SbSe11Cl6 (P1), middle pair
functional: rVV10
pair association energy (negative favors association): -0.011 eV